Computed values

tetragonal BaCdAsF in P4/nmm
functional: r²SCAN
calculated minimum direct band gap: 1.323 eV